Computed values

monoclinic NbTi2C2 (C2/c, monoclinic), dilute S solute; r2SCAN; ΔH_sol(S on C site) -1.71 eV; solution energy of S on the C site at saturation 1.57 eV; S_C defect relaxation volume ΔV_rel 8.6 Å3